Pt4Pd5In4 (P-1, triclinic), neutral missing Pt atom (site 1 of 2), supercell of 26 atoms | HSE06 | density of states within about 0.4 eV of the Fermi level 0.327 states/eV per atom
MgTa3Fe8 (P3m1), neutral Ta vacancy (next to 12 Fe, 3 Mg and 1 Ta), 36-atom cell, from the pure elements | PBEsol (remark: doubtful: the cells may be in different spin or electronic states, so their differences needn't come from the stated change) | formation energy 3.63 eV
KAsSeO6 (P312, trigonal), (11-20) facet, film thickness 9.7 Å | MS-B86bl | computed smallest direct gap 2.916 eV
Rb2VAs2 (Ibam, orthorhombic), Bi dopant on a vanadium site, 1-in-6 replacement | HSE06 (remark: doubtful) | computed widest gap near the Fermi level 0.508 eV
In2Ga3P4As (Imm2, orthorhombic) | MACE-MPA-0 (machine-learned potential) | elastic Debye temperature 326.6 K
Bi3AsS3 (P21/m), (010) surface, 8.2 Å film | HISS (remark: doubtful: it includes the strain energy of another functional's geometry) | surface energy 0.24 J/m2
WCoGe2Si2 (P4/mmm, tetragonal), neutral W antisite on the Ge site, supercell of 24 atoms | r2SCAN+SOC | density of states within about 0.4 eV of the Fermi level 0.321 states/eV per atom
Ti2MoGe2 (P4/mbm, tetragonal), (100) facet, film thickness 13.2 Å | r2SCAN+SOC (remark: doubtful: it includes the strain energy of another functional's geometry) | surface energy 2.34 J/m2
SrV3O7 (Pmmn), Nb substituting for V (9-fold site), 1 in 12 | r2SCAN | net spin moment of the cell 12 μB | largest spin moment on one atom 0.803 μB
CoPSe (P21/c) | PET-OMat-S (machine-learned potential) (remark: without LO-TO splitting) | highest zone-center phonon 415 cm-1
Ca2MoN3 (P-1, triclinic), C dopant on a N site (site 2 of 3), 1-in-18 replacement | PBEsol | substitution energy 2.41 eV
Zr3Ti3GeSi2 (P-62m, hexagonal), (10-10) facet, film thickness 18.2 Å | WC | work function 3.14 eV
Ca5MnSe6 (C2/m, monoclinic) | PBEsol+DMFT | largest lasting moment of a d shell in the paramagnet 4.865 μB | largest instantaneous moment of a d shell 4.878 μB
Ti3B4 (C2/m, monoclinic) | LDA | density of states within about 0.4 eV of the Fermi level 0.424 states/eV per atom
CsMgKTe2 (C2/m, monoclinic) | HSE06 | formation energy -1.13 eV/atom
cubic zirconium pyrovanadate (Pa-3, cubic), W dopant on a Zr site, 1-in-4 replacement | r2SCAN (remark: doubtful) | substitution energy 4.59 eV